With B2GP-PLYP-D3(BJ)//ωB97X-D3(BJ), we obtain for the gas-phase EI fragmentation MoOFCl + e⁻ → [MoFCl]⁺ + O + 2e⁻ (remark: not checked against measurements) a thermochemical threshold Eth(0 K) of 15.61 eV.
With rev-vdW-DF2, we obtain for an ordered monolayer of the aminosilane C12H29NSi (O-H* + R-SiMe2(NMe2) → O-SiMe2R* + HNMe2, R = octyl) on hydroxylated α-quartz SiO2(0001) (9.7 geminal silanols/nm²) (remark: not checked against measurements; a small difference, which magnifies errors) a differential reaction energy per molecule from 1.95 to 2.44 molecules/nm² (negative = favorable) of -0.8 eV and a differential reaction energy per molecule from 2.44 to 3.25 molecules/nm² (negative = favorable) of 0.2 eV.
Calculations on perovskite (SrTiO3)_4 containing 1 substitutional Ba at Sr positions ((001) film clamped to the lattice of SrMoO3, space group Pm, pseudocubic axes a ≤ b) with DFT-LDA (remark: not checked against measurements; for one orientation of the dopants; omits the quantum motion that keeps real SrTiO3 non-polar; includes local shifts around the defects) yield a polar displacement parallel to a averaged over titanium sites of 0.083 Å, an average polar displacement of Ti along b of 0.082 Å and an avg. Ti polar shift ∥ c of 0.000 Å.
With LAK on r2SCAN geometries, we obtain for an O atom (neighbours Ga at 1.89 Å (which has 4 O), Zn at 2.06 Å (4 O), In at 2.13 Å (6 O), Zn at 2.28 Å (5 O); 2.31 Å from the defect) at interstitial H (charge 0; as H on metal; nearest metals Zn at 1.7 Å, Ga at 2.3 Å, Ga at 2.6 Å, Ga at 2.9 Å and Ga at 3.0 Å) in amorphous mixed oxide of indium, gallium and zinc in the atomic proportions 1:2:1 (remark: a learned potential made the glass; this form is never the stable one in HSE06) a contact hyperfine parameter for O-17 of -61.1 MHz, a principal value of A(¹⁷O) with the smallest magnitude of -42.7 MHz, a ¹⁷O hyperfine coupling Ayy (intermediate-magnitude principal value) of -43.2 MHz and a largest-magnitude principal component of the oxygen-17 hyperfine interaction of -97.3 MHz.
Calculations on a C atom (in C10H24MoN3; bonded to 3 H and N; one of 2 alike) of the adsorbed product of the step O-H* + Mo(NtBu)2(NMe2)2 → O-Mo(NtBu)2(NMe2)* + HNMe2 on hydroxylated (0001) surface of α-Al2O3 with a bridging OH density of 15.3 nm⁻² (coverage = 0.73/nm2) with PBEsol ΔSCF on r2SCAN+rVV10 geometries (remark: not checked against measurements; the product may have lower forms) yield a core-level C 1s binding-energy shift (relative to C bonded to 3 H and N in gaseous Mo(NtBu)2(NMe2)2) of -0.49 eV.
Calculations on MoCl5 adsorbed on a full inhibitor layer of acetylacetone (enol) (bound by Hacac → C5H7O2* + ½ H2; 2.7 per nm²), less one molecule per cell, on bare W(110) (1.48 nm² cell, gas at 10 Pa) with transition-state theory on rev-vdW-DF2//r2SCAN+rVV10 (remark: not checked against measurements; with estimated vibrations) yield a log10 of the equilibrium fractional coverage by the intact molecule at 400 °C, ignoring reactions of 0.0.
Calculations on an Al atom (bonded to 4 O at 1.74 to 1.79 Å; 3.6 Å into the amorphous Al2O3 from the electrode's outer plane) in a stack of metal-insulator-metal stack (amorphous Al2O3, TaN(001) electrodes, O excess of 4.8 atoms/nm²) with PBEsol ΔSCF on r2SCAN geometries (remark: atoms' shifts narrowly missed their lab check; one small model of the interface; the stack has a lower, rebuilt form; the oxide's binding energies are probably too high) yield an Al 2p core-electron binding energy (CEBE) from the Fermi level, with one-line calibration to experiment of 74.89 eV.
With rev-vdW-DF2//r2SCAN+rVV10, we obtain for the reaction Si-H* + HfCp(NMe2)3 → Si-Hf(C5H5)(NMe2)2* + HNMe2 (HfCp(NMe2)3 = (cyclopentadienyl)tris(dimethylamido)hafnium) on Si(100)-(2×1):H with one H per dimer atom (lateral cell area: 1.18 nm²) (remark: not checked against measurements) a final-state energy with products adsorbed, relative to reactants at infinite separation of -0.44 eV, a ΔE, separated reactants → separated products of -0.12 eV and an energy of desorption of the volatile product of 0.32 eV.